Computed values

When a surface Si atom (bonded to 3 Si, and to Hf of the adsorbate; 0.2 Å above the adsorbate-free surface's top heavy atom) beside the adsorbed product of the step Si-H* + Hf(MeCp)2Me(OMe) → Si-Hf(MeCp)2(OMe)* + CH4 on Si(100)-(2×1):H with H–Si–Si–H dimers (surface concentration Γ = 0.85 nm⁻²) is calculated with r2SCAN on r2SCAN+rVV10 geometries (remark: the product may have lower forms), the Bader charge of Si (ground state) is -0.04 e and the Bader charge of Si (with the core hole, counting its charge) is -1.25 e.
We ran r2SCAN on a Si_As-O_As pair in zinc-blende GaAs (F-43m) (charge 0, atom: Si with 4 Ga at 2.34 to 2.40 Å, part of the defect) and found that its Bader charge of Si (ground state) is -0.08 e.
We ran r2SCAN on r2SCAN+rVV10 geometries on a surface Si atom (bonded to 4 O, and to O of the adsorbate; 1.5 Å below the adsorbate-free surface's top heavy atom) beside intact adsorbed BuOH on dried amorphous SiO2, with strained, exposed Si and 1.4 free OH per nm² (coverage 0.69 per nm²) (remark: one small patch, and a learned potential made the glass; the surface is metastable, as it has a lower form) and found that its Bader charge of Si (ground state) is 3.23 e and its Bader charge of Si (with the core hole, counting its charge) is 3.36 e.
When a Si atom (in ClSi; bonded to Cl, and to 3 Ru of the surface) of reacted SiH3Cl (split into ClSi (on Ru) and 3 × H (on Ru)) on clean Ru(0001) (surface concentration Γ = 0.99 nm⁻²) is calculated with r2SCAN on r2SCAN+rVV10 geometries (remark: other products may be lower), the Bader charge of Si (ground state) is 1.44 e, the Bader charge of Si (with the core hole, counting its charge) is 0.51 e and the adsorbate's gain of Bader electrons with the core hole (which overstates the charge transfer) is 1.71.
We ran r2SCAN on H_i in β-Si3N4 (charge +1, atom: Si with 4 N at 1.71 to 1.83 Å, 2.2 Å from the defect) and found that its Bader charge of Si (ground state) is 3.08 e and its change in the Bader charge of Si (from the perfect crystal) is 0.00 e.
When a Si atom (bonded to N and 3 C; one of 2 alike) of intact adsorbed SiMe3(NHSiMe3) on clean W(110) (surface concentration Γ = 0.88 nm⁻²) is calculated with r2SCAN on r2SCAN+rVV10 geometries (remark: at best metastable, as a reacted form is lower), the Bader charge of Si (ground state) is 2.85 e, the Bader charge of Si (with the core hole, counting its charge) is 2.05 e and the adsorbate's gain of Bader electrons with the core hole (which overstates the charge transfer) is 0.44.
When a Si atom (bonded to O and 3 C) of intact adsorbed SiMe3(OMe) on clean Ir(111) (surface concentration Γ = 0.98 nm⁻²) is calculated with r2SCAN on r2SCAN+rVV10 geometries, the Bader charge of Si (ground state) is 2.89 e, the Bader charge of Si (with the core hole, counting its charge) is 2.19 e and the adsorbate's gain of Bader electrons with the core hole (which overstates the charge transfer) is 0.33.
We ran r2SCAN on r2SCAN+rVV10 geometries on a surface Si atom (bonded to 2 Si and Ge, and to N of the adsorbate; 0.6 Å below the adsorbate-free surface's top heavy atom) beside reacted SiMe2(NMe2)2 (split into C4H12NSi (on Ge and Si) and C2H6N (on Si)) on clean, dimerized Si0.5Ge0.5(100) with p(2x2) dimer buckling (surface concentration Γ = 0.82 nm⁻²) (remark: one random arrangement of the alloy; other products may be lower) and found that its Bader charge of Si (ground state) is 0.44 e and its Bader charge of Si (with the core hole, counting its charge) is -0.44 e.
We ran r2SCAN (VASP) on silicon on an indium site at a coherent twin boundary (CTB) on (111) in InP (F-43m) (rotation-type twin, total supercell charge +1) and found that its Bader charge of Si (on the site nearest the fault plane) is 1.7 e, its shortest Si-P distance (on the site nearest the fault plane) is 2.309 Å, its displacement of Si off its site (on the site nearest the fault plane) is 0.00 Å, its Bader charge of Si (far from the fault) is 1.8 e, its shortest Si-P distance (far from the fault) is 2.304 Å and its displacement of Si off its site (far from the fault) is 0.00 Å.
We ran r2SCAN on r2SCAN+rVV10 geometries on a Si atom (in SiH2; bonded to 2 H, and to N and 2 Ta of the surface) of reacted trisilylamine (split into SiH2 (on N and Ta), 3 × H (on Ta) and H4NSi2 (on N and Ta)) on clean cubic TaN(100) in a distorted geometry (surface concentration Γ = 0.65 nm⁻²) (remark: the thin slab distorts; the surface is metastable, as it has a lower form; other products may be lower) and found that its Bader charge of Si (ground state) is 1.74 e, its Bader charge of Si (with the core hole, counting its charge) is 1.03 e and its adsorbate's gain of Bader electrons with the core hole (which overstates the charge transfer) is 1.15.
We ran r2SCAN on an O_i-Si_Hf pair in HfZrO4 (Pc) (polar orthorhombic phase, Hf and Zr in alternate (001) planes, charge +2, on the O site with 2 Hf at 2.13 to 2.25 Å and 2 Zr at 2.13 to 2.26 Å, atom: Si with 4 O at 1.63 to 1.74 Å, part of the defect) and found that its Bader charge of Si (ground state) is 3.18 e.
We ran r2SCAN on a H_i-P_C pair in 4H-SiC (4H polytype, 0 charge state, C site with 4 Si neighbors at 1.89 Å) and found that its Bader charge of Si (one atom 0.3 Å from the defect's centre) is 2.74 e, its Bader charge of C (mean over 3 atoms 1.9 Å from the defect's centre) is -2.71 e, its Bader charge of Si (mean over 2 atoms 3.0 Å from the defect's centre) is 2.74 e, its Bader charge of Si (one atom 3.1 Å from the defect's centre) is 2.73 e, its Bader charge of Si (mean over 2 atoms 3.3 Å from the defect's centre) is 2.66 e and its Bader charge of Si (one atom 3.4 Å from the defect's centre) is 2.68 e.